Calculations on GeTi3O8 [#149] with PBEsol yield a conduction-band effective mass of 1.47 m_0.

With PBEsol, we obtain for antifluorite Be2Si (under biaxial strain of +1% in the (001) plane, other dimensions fixed) a density of states within about 0.2 eV of the Fermi energy of 0.139 states/eV per atom, a strain energy per atom of 1.229 meV atom⁻¹ and a direction-averaged in-plane stress σip (positive for tension) of 2.120 GPa.

With SevenNet-0 (machine-learned potential), we obtain for AuCu3-type ThSn3 [Pm-3m] a lowest zone-center optical phonon frequency (negative if imaginary) of 32.23 1/cm.

Calculations on Tl6SiGeF14 [#65] with r²SCAN yield a calculated min. direct gap of 3.919 eV.

Calculations on LaRu3SiSb [P-6m2] (-0.8% uniaxial strain along [1-100]) with PBEsol yield a density of states within about 0.2 eV of the Fermi energy of 0.841 states/eV per atom, a strain energy per atom of 0.715 meV atom⁻¹ and a σ_uniaxial (tensile > 0) of -1.402 GPa.

With PW91, we obtain for SrReO3 [P63mc] a density of states within about 0.2 eV of the Fermi energy of 0.446 states/eV per atom.

With optB86b-vdW, we obtain for PtCoW2 [#25] (external pressure of 8 GPa) a volume per atom of 13.9 A^3/atom.

With vdW-DF-cx, we obtain for MoNb3S8 [#187] a ΔEf of -1.23 eV per atom.